r²SCAN gives Pd2CaAs2 (space group I4/mmm, no. 139) a plasma frequency of 5.0 eV, an rms Fermi velocity √⟨v_F²⟩ of 0.71 ×10⁶ m/s, an Allen–Dynes logarithmically averaged phonon energy of 8.9 meV, an α²F(ω)/ω-weighted RMS phonon energy of 13 meV, a product λ⟨ω²⟩ of electron-phonon coupling strength and mean-square phonon energy of 93 meV² and an energy below which phonons contribute 50% of the EPC constant λ of 7.2 meV. PBEsol+SOC predicts that tetratin triphosphide (space group R-3m, no. 166) has an a-axis plasma energy of 5.5 eV and a c-axis plasma frequency of 3.7 eV.